DFT results

- β-Si3N4(10-10) surface terminated with 4.5 NH2 and 4.5 NH per nm², band of the rock of NH2 bonded to Si (4 modes per cell) at the reacting site before the step N-H* + Hf(NMe2)4 → N-Hf(NMe2)3* + HNMe2, in-plane cell area of 1.3 nm²: rev-vdW-DF2 (remark: not checked against measurements) infrared intensity (per cell, field normal to the surface) 0.3 km/mol
- α-cristobalite SiO2(101) with 4.9 single silanols per nm², band of the Hf-O stretch of O bonded to Hf and O (mixed with the bend of OH bonded to Hf and Si; 2 modes per cell) at the reacting site after the step O-HfCl3* + H2O2 → O-HfCl2(OOH)* + HCl (earlier: HfCl4 binds at O-H and loses Cl as HCl), 1.6 nm² cell: PBEsol (remark: not checked against measurements; the product may have lower forms; less sure, as it couples to atoms that were held; rough, from few k-points) infrared intensity (per cell, summed over both in-plane directions) 160 km/mol
- Si(110) slab with H atoms on the remaining surface sites, band of the symmetric Ge-H stretch of GeH3 bonded to Ge (mixed with the symmetric Ge-H stretch of GeH3 bonded to Si; one mode per cell) at the reacting site after the step Ge2H6(g) → GeH3* + GeH3* (at two bonded surface atoms (bare Si and bare Ge)), in-plane cell area of 1.3 nm²: rev-vdW-DF2 (remark: not checked against measurements; the product may have lower forms) infrared intensity (per cell, field normal to the surface) 62 km/mol
- OH-terminated amorphous InGaZnO4 (6.9 OH nm⁻²), band of the bend of OH bonded to Sn (one mode per cell) at the reacting site after the step O-SnMe3* + H2O → O-SnMe2(OH)* + CH4 (earlier: SnMe4 binds at O-H and loses Me as CH4), in-plane cell area of 1.2 nm²: rev-vdW-DF2 (remark: not checked against measurements; one small patch, and a learned potential made the glass; the product may have lower forms) infrared intensity (per cell, field normal to the surface) 1.2 km/mol
- clean α-Al2O3(0001) surface, band of the antisymmetric N-C stretch of CH3 bonded to N (the higher in wavenumber of 2 such; one mode per cell) at the reacting site after the step SiMe2(NMe2)2 → SiMe2(NMe2)* + NMe2*, in-plane cell area of 1.4 nm²: rev-vdW-DF2 (remark: not checked against measurements; other bonds also changed, which the equation doesn't show; the product may have lower forms) infrared intensity (per cell, field normal to the surface) 0.0 km/mol
- OH-terminated amorphous HfO2 (6.7 OH nm⁻²), band of the Hf-Cl stretch of Cl bonded to Hf (mixed with the antisymmetric Hf-O stretch of OH bonded to two Hf; 2 modes per cell) at the reacting site before the step O-HfCl3* + H2O → O-HfCl2(OH)* + HCl (earlier: HfCl4 binds at O-H and loses Cl as HCl), in-plane cell area of 1.2 nm²: r²SCAN+rVV10 (remark: not checked against measurements; one small patch, and a learned potential made the glass; less sure, as it couples to atoms that were held) infrared intensity (per cell, field normal to the surface) 42 km/mol
- Ru(0001)-(2×2)-O (hcp hollow, 1/4 ML), band of the antisymmetric N-C stretch of CH3 bonded to N (the higher in wavenumber of 2 such; 2 modes per cell) at the reacting site after the step Ti(NMe2)4 → Ti(NMe2)3* + NMe2*, in-plane cell area of 1.0 nm²: r²SCAN+rVV10 (remark: not checked against measurements; the product may have lower forms) infrared intensity (per cell, field normal to the surface) 17 km/mol